Simulation summary

| crystal | space group | method | remark | result |
|---|---|---|---|---|
| L12 FeCu3 | - | PET-OMat-S (machine-learned potential) | not the ground state | Voigt–Reuss–Hill shear modulus 40.05 GPa; VRH Young's modulus 109.1 GPa; highest Γ-point phonon frequency of the simulation cell 246.3 1/cm; ΔH_mix from the Fm-3m end members Fe and Cu 172.7 meV per atom; Poisson's ratio (Hill) 0.362 |
| LuZrAu4 | C2/m | PET-MAD-S 1.6 (machine-learned potential) | - | Voigt–Reuss–Hill shear modulus 42.69 GPa; VRH Young's modulus 114.4 GPa |